Formula	Space group	Method	Average volume per atom [Å^3/atom]
ordered In0.75Ga0.25Se0.75S0.25	P1, triclinic	HSE06+D3	28.0
WRu2Ni2	Fmm2, orthorhombic	optB88-vdW	13.2